DFT results

Within r2SCAN+rVV10, a-Al–Si–Hf–Zr–O (24.3 at.% Al, 6 at.% Si, 3.7 at.% Hf, 3.4 at.% Zr and 62.6 at.% O) (remark: a learned potential made the glass) is found to have a mean Born charge (Al) of 2.85 e, a mean Born charge (Hf) of 4.54 e, a mean Born charge (O) of -1.94 e, a mean Born charge (Si) of 3.33 e and a mean Born charge (Zr) of 4.49 e.
amorphous In37Mg27Sn19W17 oxide was studied in r2SCAN+rVV10 (remark: a learned potential made the glass), where its mean Born charge (In) equals 3.34 e, its mean Born charge (Mg) equals 2.21 e, its mean Born charge (O) equals -2.05 e, its mean Born charge (Sn) equals 4.04 e and its mean Born charge (W) equals 5.48 e.
Within r2SCAN+rVV10, a-GeTeSe (atomic ratio Ge:Te:Se = 22:55:23) (remark: a learned potential made the glass) is found to have a mean Born charge (Ge) of 2.32 e, a mean Born charge (Se) of -1.64 e and a mean Born charge (Te) of -0.24 e.
a-Si–Ca–B–O–N (24.7 at.% Si, 10.9 at.% Ca, 6.3 at.% B, 35.5 at.% O and 22.7 at.% N) was studied in r2SCAN+rVV10 (remark: a learned potential made the glass), where its mean Born charge (B) equals 1.92 e, its mean Born charge (Ca) equals 2.40 e, its mean Born charge (N) equals -2.16 e, its mean Born charge (O) equals -1.87 e and its mean Born charge (Si) equals 3.14 e.
amorphous In82Zn12W6 oxide was studied in r2SCAN+rVV10 (remark: a learned potential made the glass), where its mean Born charge (In) equals 3.29 e, its mean Born charge (O) equals -2.16 e, its mean Born charge (W) equals 5.82 e and its mean Born charge (Zn) equals 2.13 e.
a-Si–B–Mg–O (24.4 at.% Si, 7.9 at.% B, 3.6 at.% Mg and 64.2 at.% O) was studied in r2SCAN+rVV10 (remark: a learned potential made the glass; the cells have voids), where its mean Born charge (B) equals 2.21 e, its mean Born charge (Mg) equals 2.00 e, its mean Born charge (O) equals -1.60 e and its mean Born charge (Si) equals 3.20 e.
amorphous Ti62Ta23Sc10Zr5 oxide was studied in r2SCAN+rVV10 (remark: a learned potential made the glass), where its mean Born charge (O) equals -2.58 e, its mean Born charge (Sc) equals 4.07 e, its mean Born charge (Ta) equals 6.32 e, its mean Born charge (Ti) equals 5.14 e and its mean Born charge (Zr) equals 5.61 e.
Within r2SCAN+rVV10, amorphous Sb28Se62Te10 (remark: a learned potential made the glass) is found to have a mean Born charge (Sb) of 3.12 e, a mean Born charge (Se) of -1.61 e and a mean Born charge (Te) of 1.20 e.